DFT results

Calculations on a Sc4Pt2AgZn(11-20) slab in R-3m (t_film = 11.6 Å) with r2SCAN meta-GGA yield a mean nearest-neighbour distance of 2.767 Å, a film thickness (nucleus to nucleus) of 9.455 Å and a shortest interatomic distance d_min of 2.621 Å.
With HSE06 hybrid DFT, we obtain for a neutral hydrogen interstitial in Rh3Bi2S2 in I213 (supercell size: 28 atoms) (remark: doubtful: the cells may differ in a second way, such as a distortion that only some of them made, so their differences needn't come from the stated change) a density of electronic states g(E) within roughly 0.4 eV on either side of the Fermi level of 0.298 states/eV per atom.
Calculations on a Fe2CoNi3(100) slab in Cmmm (t_film = 5.2 Å) with GGA-PBEsol yield a work function φ of 4.8 eV.
Calculations on a neutral oxygen interstitial in Ti6Bi2N in P-3m1 (supercell size: 27 atoms) with MS-B86bl yield a density of electronic states g(E) within roughly 0.4 eV on either side of the Fermi level of 0.972 states/eV per atom.
Calculations on a neutral nitrogen-on-phosphorus antisite (4-fold site) in In2BNP2 in P3m1 (24-atom supercell, referenced to the pure elements) with GGA-PBEsol yield an energy of formation of -0.3 eV.
Calculations on a tin-on-antimony substitution in CoNi2Sb in P4/mmm (x_Sn = 25%) with TASK yield a density of electronic states g(E) within roughly 0.4 eV on either side of the Fermi level of 0.931 states/eV per atom.
With PET-OMat-S (machine-learned potential), we obtain for a neutral Ti-on-Mo antisite (site 1 of 3) in Zr2TiMo3N6 in P312 (36-atom cell, from the pure elements) an energy of formation of -2.2 eV.
With r2SCAN meta-GGA, we obtain for the (11-20) surface of NiAgCu5 in R3m (6.5 Å film) a net magnetization of 0.1 μB per atom.
With r2SCAN meta-GGA, we obtain for the (11-20) surface plane of CrN (chromium nitride) in P63/mmc (t_film = 4.0 Å) (remark: doubtful: it includes the strain energy of another functional's geometry) a surface energy γ of 2.8 J/m².
With r2SCAN meta-GGA, we obtain for ordered CuI0.75Cl0.25 in P-43m a mass per unit volume of 5.522 g cm⁻³, a mean nearest-neighbour distance of 2.465 Å, an a of 5.864 Å, an I–neighbour distance averaged over the 4 closest atoms of 2.593 Å and a Cl–neighbour distance averaged over the 4 closest atoms of 2.388 Å.
Calculations on AgCu2AuSn2 in Cmcm with r2SCAN meta-GGA yield an E_form of 0.0 eV/atom.
With r2SCAN meta-GGA, we obtain for a bismuth-on-silicon substitution (next to 2 Co and 2 Ni) in Co3NiSi8 in P4/mmm (sublattice concentration 1/32) a density of electronic states g(E) within roughly 0.4 eV on either side of the Fermi level of 0.253 states/eV per atom.